Computed values

Hg2SSe [P3m1] by DFT (PBEsol) -> formation energy from the elements -0.18 eV atom⁻¹
Ga2SeTe [R3m, No. 160] by PBE+D3(BJ) (remark: doubtful) -> density 5.268 g/cm3, lattice parameter c 24.33 Å
CuGaO6Ti2 [R3, No. 146], +0.8% [1-100] uniaxial strain by DFT (PBE) -> a 5.138 Å, lattice parameter c 13.87 Å, density 5.137 g/cm3, avg. NN distance rNN 1.917 Å, minimum first-shell distance around Ga 1.965 Å, maximum first-shell bond length around gallium 2.126 Å
Al2GaInO6 [P-6m2, No. 187] by DFT (PBEsol) -> electron effective mass 0.26 m_e
O12Sn3Sr4Zr [Pmmm, No. 47], under 2 GPa by mBJ -> electron effective mass 0.35 m_e
Au2CuSn [P-6m2, No. 187] by DFT (PBE) -> cell volume per atom 20.4 Å3/atom
ReS4W [P-3m1, No. 164] by PBE+D3(BJ) -> formation energy from the elements -0.68 eV atom⁻¹
Al3NP2 [P3m1, No. 156] by DFT (LDA) -> lowest q = 0 optical phonon frequency ν_opt (minus sign if imaginary) 92.04 cm⁻¹
tungsten mononitride (WN) [P63/mmc, No. 194] by PET-MAD-S 1.6 (machine-learned potential) -> formation energy from the elements -0.28 eV atom⁻¹; vs experiment: WN (phase not stated): formation enthalpy -24 kJ/mol
PtPd2 [Cmcm] by DFT (PBE) -> configurational energy (I4/mmm ordering taken as zero) -4.981 meV per atom
RuTeTi [F-43m, No. 216] by DFT (PBE) -> theoretical lowest direct bandgap 1.172 eV
BiCuSeTe [Pmc21, No. 26], +1% equibiaxial strain in (100) by revPBE -> cell volume per atom 31.5 Å3/atom
Cs2F6Pd [Fm-3m, No. 225] by WC -> hole effective mass mh* harmonically averaged over directions 4.159 m_e
GeHfSiTi [Pmm2, No. 25], under 2 GPa by DFT (PBEsol) -> DOS within ~0.2 eV of EF 0.523 states/eV per atom
In4S2SeTe [P3m1, No. 156], +1.5% equibiaxial strain in (0001) by PBE+D3(BJ) -> theoretical lowest direct bandgap 0.259 eV
AlGaSb2 [P-4m2, No. 115], ε_biax = -3% in the (001) plane, all other strains zero by PET-OMAD-S (machine-learned potential) -> lowest q = 0 optical phonon frequency ν_opt (minus sign if imaginary) 50.48 cm⁻¹